Within r2SCAN, CuFeNi$_6$ in Fm$\bar{3}$m is found to have a site magnetic moment (max.) of 3.12 Bohr magnetons, a saturation magnetisation μ_0M_s of 0.92 T, an abs(P(E$_F$)) of 57 % and an energy of the lowest non-ferromagnetic order relative to the ferromagnetic state of 66 meV per magnetic atom.